{"formula": "Mn3Rh4Zn", "sg": "Pmmm", "xc": "DFT-r2SCAN", "magnetic moment per atom [μB per atom]": 0.0}
{"formula": "Pd5CuZn6", "sg": "Cmmm", "xc": "DFT-r2SCAN", "mean imaginary dielectric constant ε₂ due to interband transitions at wavelengths of 800 to 2500 nm": 19}
{"formula": "Pd3Sb2Se2", "sg": "C2/m", "case": "121Sb Mössbauer spectroscopy", "xc": "DFT-r2SCAN", "average Mössbauer isomer shift (IS) referenced to InSb [mm/s]": -3.04}
{"formula": "LaZnC", "sg": "C2/m", "xc": "DFT-r2SCAN", "Zn quadrupolar coupling constant CQ (absolute value) [MHz]": 9.18, "highest ν_NQR(Zn) [MHz]": 2.62, "electric field gradient Vzz at C [×10²¹ V/m²]": -5.41, "asymmetry parameter of the electric field gradient at C": 0.03}
{"formula": "SrPt2InSn", "sg": "P4/nmm", "xc": "DFT-r2SCAN", "interband imaginary permittivity ε″ at 3 eV": 7.2, "interband imaginary permittivity ε″ at 5 eV": 5.9}
{"formula": "Na3CrF6", "sg": "P21/c", "xc": "r²SCAN+U", "shear modulus G [GPa]": 28.3, "elastic modulus [GPa]": 72.3, "Poisson's ratio ν": 0.28, "theoretical density [g cm⁻³]": 3.21, "modulus of hydrostatic compression [GPa]": 54.0, "universal anisotropy index (5G_V/GR + KV/KR − 6)": 0.29}
{"formula": "Y2Rh3Ir", "sg": "R-3m", "xc": "DFT-r2SCAN", "atomic volume [Å³/atom]": 18}
{"formula": "La2RhAu", "sg": "Amm2", "xc": "DFT-r2SCAN", "volume-normalised absorption cross-section of a small spherical particle in water over 400–700 nm [μm²/μm³]": 18, "volume-normalised absorption cross-section of a small spherical particle in water over 700–1350 nm [μm²/μm³]": 6.3}
{"formula": "BiMnSe2Br", "sg": "Pnma", "xc": "r²SCAN+rVV10", "shear modulus G [GPa]": 22.9, "elastic modulus [GPa]": 57.9, "Poisson's ratio ν": 0.26, "theoretical density [g cm⁻³]": 6.53, "modulus of hydrostatic compression [GPa]": 40.3, "universal anisotropy index (5G_V/GR + KV/KR − 6)": 0.23}
{"formula": "Y2Mg2Cu3", "sg": "C2/m", "xc": "DFT-r2SCAN", "reflectivity (450 nm) [%]": 52, "reflectivity (550 nm) [%]": 55, "reflectivity (633 nm) [%]": 59, "reflectivity (650 nm) [%]": 60}
{"formula": "Ce2Hf2O5Se2", "sg": "I4/mmm", "xc": "DFT-r2SCAN", "NV (300 K) [cm⁻³]": 1.2e+20, "energy offset ΔE to the next same-spin valence band [eV]": 0.01, "energy offset to the valence-band maximum of the other spin channel [eV]": 1.52}
{"formula": "YIr3Ge2", "sg": "P6/mmm", "xc": "DFT-r2SCAN", "germanium 4p occupation number per atom": 2.8, "Ge 4p-band center vs. EF (occupied states) [eV]": -4.89}